DFT results

Compound	Symmetry	Theory	Remark	Result
CsH2Pt	Cmcm	DFT (PBEsol)	-	polycrystalline shear modulus in the Voigt-Reuss-Hill approximation 6.94 GPa; VRH Young's modulus 18.50 GPa; ν_VRH 0.334; polycrystalline longitudinal elastic wave velocity vl 2.092 km s⁻¹; polycrystalline shear wave velocity 1.045 km s⁻¹; Debye characteristic temperature from elastic data 125.4 K
CaHfNa2Te4	P2/m	DFT (PBEsol)	-	polycrystalline shear modulus in the Voigt-Reuss-Hill approximation 18.62 GPa; VRH Young's modulus 46.57 GPa; ν_VRH 0.251; polycrystalline longitudinal elastic wave velocity vl 3.208 km s⁻¹; polycrystalline shear wave velocity 1.851 km s⁻¹
CaGaMgO6Pt	R3	MACE-MPA-0 (machine-learned potential)	-	polycrystalline shear modulus in the Voigt-Reuss-Hill approximation 48.54 GPa; VRH Young's modulus 130.7 GPa; c11 232.0 GPa; c12 129.3 GPa; c13 99.50 GPa; c33 175.6 GPa
ordered In0.75Ga0.25P0.75Sb0.25	Cm	DFT (PBEsol)	-	polycrystalline shear modulus in the Voigt-Reuss-Hill approximation 29.98 GPa; VRH Young's modulus 77.24 GPa; ν_VRH 0.288; theoretical Vickers hardness (Hv, empirical model) 4.527 GPa; polycrystalline longitudinal elastic wave velocity vl 4.481 km s⁻¹; polycrystalline shear wave velocity 2.445 km s⁻¹
SrYAl4	I-4m2	SevenNet-0 (machine-learned potential)	-	polycrystalline shear modulus in the Voigt-Reuss-Hill approximation 17.55 GPa; VRH Young's modulus 47.20 GPa; c11 61.62 GPa; c12 41.19 GPa; c13 41.31 GPa; c33 92.34 GPa
Ca2SrWO6	C2/m	DFT (PBEsol)	-	polycrystalline shear modulus in the Voigt-Reuss-Hill approximation 43.12 GPa; VRH Young's modulus 114.9 GPa; ν_VRH 0.332; polycrystalline longitudinal elastic wave velocity vl 5.652 km s⁻¹; polycrystalline shear wave velocity 2.834 km s⁻¹
ordered Mg0.375Hg0.125Zn0.5Se	P3m1	PET-MAD-S 1.6 (machine-learned potential)	-	polycrystalline shear modulus in the Voigt-Reuss-Hill approximation 21.06 GPa; VRH Young's modulus 55.74 GPa; c11 81.32 GPa; c12 39.55 GPa; c13 33.30 GPa; c33 98.98 GPa
CdPb4S3Se2	I4mm	DFT (PBEsol)	-	polycrystalline shear modulus in the Voigt-Reuss-Hill approximation 25.71 GPa; VRH Young's modulus 66.93 GPa; c11 93.13 GPa; c12 55.50 GPa; c13 19.51 GPa; c33 131.4 GPa
ordered Ba2LaAl0.5In0.5O	I4/mmm	MACE-MPA-0 (machine-learned potential)	-	polycrystalline shear modulus in the Voigt-Reuss-Hill approximation 19.55 GPa; VRH Young's modulus 50.13 GPa; c11 50.02 GPa; c12 27.16 GPa; c13 33.22 GPa; c33 62.55 GPa
ordered K0.5Na0.5ZnP	P4mm	DFT (PBEsol)	-	polycrystalline shear modulus in the Voigt-Reuss-Hill approximation 21.31 GPa; VRH Young's modulus 52.51 GPa; c11 98.97 GPa; c12 16.34 GPa; c13 17.45 GPa
TlPO4	Cmcm	DFT (PBEsol)	-	polycrystalline shear modulus in the Voigt-Reuss-Hill approximation 34.34 GPa; VRH Young's modulus 88.75 GPa; ν_VRH 0.292; polycrystalline longitudinal elastic wave velocity vl 4.310 km s⁻¹; polycrystalline shear wave velocity 2.336 km s⁻¹
ordered Ti0.25Hf0.75S1.25Se0.75	P3m1	rVV10	-	polycrystalline shear modulus in the Voigt-Reuss-Hill approximation 20.34 GPa; VRH Young's modulus 51.65 GPa; c11 121.3 GPa; c12 26.28 GPa; c13 11.91 GPa; c33 41.73 GPa
Pb4Sn2SeSTe4	Cm	PET-OMat-S (machine-learned potential)	-	polycrystalline shear modulus in the Voigt-Reuss-Hill approximation 11.68 GPa; VRH Young's modulus 30.47 GPa; largest normal-mode wavenumber at the simulation cell's Brillouin-zone center 162.9 cm^-1; ν_VRH 0.304; polycrystalline longitudinal elastic wave velocity vl 2.405 km s⁻¹; polycrystalline shear wave velocity 1.275 km s⁻¹
La2O5Sr3Te	P4/mmm	SevenNet-l3i5 (machine-learned potential)	doubtful: it relaxed to a cell whose proportions differ from the given one's by over 8%	polycrystalline shear modulus in the Voigt-Reuss-Hill approximation 13.83 GPa; VRH Young's modulus 38.40 GPa; c11 69.47 GPa; c12 51.32 GPa; c13 50.98 GPa; c33 70.91 GPa
La2CrNiO6	R-3	PET-OMat-S (machine-learned potential)	-	polycrystalline shear modulus in the Voigt-Reuss-Hill approximation 65.00 GPa; VRH Young's modulus 170.9 GPa; c11 260.2 GPa; c12 118.3 GPa; c13 95.66 GPa; c33 246.9 GPa
As6Ga7N	I-4m2	PET-MAD-S 1.6+D3(BJ) (machine-learned potential)	-	polycrystalline shear modulus in the Voigt-Reuss-Hill approximation 46.35 GPa; VRH Young's modulus 115.7 GPa; c11 146.2 GPa; c12 30.24 GPa; c13 55.23 GPa; c33 115.9 GPa